formula	case	theory	remark	ΔE_ads prior to reaction (< 0 when bound) [eV]	relative energy of the separated products (separated reactants = 0) [eV]	ΔE_rxn from isolated reactants to adsorbed products (before desorption) [eV]	E_des of the gaseous product [eV]
Si(111), with one H on each top Si atom	etch step (*Si)GeCl3 + H2O(g) → *SiH + GeCl3(OH)(g) (H2O breaking the last Ge-Si back bond), 1.15 nm² cell	HSE06-D3(BJ)//r²SCAN+rVV10	not checked against measurements	-0.23	0.83	0.40	0.42
α-quartz SiO₂(0001) with a geminal silanol density of 9.7 nm⁻²	etch step (*O)Si(OH)3 + H2O(g) → *OH + Si(OH)4(g) (H2O breaking the last Si-O back bond, with a neighbouring group of the surface as the proton's relay; once the site has reacted with 1 H2O), periodic slab with a lateral area of 1.44 nm²	HSE06-D3(BJ)//r²SCAN+rVV10	not checked against measurements	-0.64	0.85	-0.20	1.05